DFT results

r²SCAN gives Mg2ZnGa2 (space group Amm2) an interband ε2 (3 eV) of 9.8 and an interband ε2 (5 eV) of 2.4.
r²SCAN+rVV10 predicts that K5SbO4Br2 (space group Amm2) has an electron density of states mass of 0.57 m_e, an effective density of conduction states at 300 K of 1.1e+19 per cm³, a distance to the next conduction band of 2.39 eV, a hole mass of 4.7 m_e, a hole density of states mass of 6.0 m_e and an effective density of valence states at 300 K of 3.6e+20 per cm³.
r²SCAN+rVV10 predicts that C₈H₆BrIN₂O₃ (space group P1̄, #2) has an energy above hull of 420 meV/atom, a cohesive energy of 4.73 eV/atom, a density of 2.49 g/cm³ and a formation energy with spin-orbit coupling of -0.120 eV/atom.
r²SCAN+rVV10 predicts that Pb₂BiI (lead bismuth iodide) (space group R3̄m, #166) has a states at Fermi level with spin-orbit coupling of 0.12 per eV per atom.
r²SCAN gives intermetallic LaRhZnIn₃ (space group Pmma, #51) a states at the Fermi level of 0.34 per eV per atom.
HSE06 predicts that CsTlSiTe2S (space group C2/m) has a computed least direct gap of 2.46 eV, a computed band gap with spin-orbit coupling of 2.21 eV and a computed least direct gap with spin-orbit coupling of 2.28 eV.
r²SCAN gives MgSe2O5 (space group Pbcn) a shear modulus of 38.4 GPa, a Young's modulus of 96.0 GPa, a Poisson ratio of 0.25, a density of 4.06 g/cm³, a hydrostatic bulk modulus of 62.9 GPa and a universal anisotropy index of 0.51.
r²SCAN gives Ti₄C₂SbP (space group P6̄m2, #187) a nearest neighbours (Ti–C) of 2.15 Å, a nearest neighbours (Ti–P) of 2.50 Å and a nearest neighbours (Ti–Sb) of 2.89 Å.